First-principles data

- amorphous InGaZnO4 (cooled at 270 K/ps), Ga atom (bonded to 4 O at 1.81 to 1.93 Å), defect-free, quenched sample 6: r2SCAN with semicore states (remark: such values missed their lab check; a learned potential made the glass) ⁷¹Ga quadrupole coupling constant (C_Q) 18.6 MHz